Computed values

HISS gives an O vacancy with 2 N in place of 2 O beside it near the interface of amorphous Al2O3 on bixbyite In2O3(001) (located in bixbyite-type In₂O₃ at a distance of 0.0 Å from interface 1) (remark: one site in one model; a metastable level in HSE06; the defect moves or rebonds away from this site; includes a wider rearrangement of the stack; the same calculation in HSE06 missed its lab check) an ε(+1/0) relative to the valence band maximum of bixbyite In₂O₃ of 2.37 eV.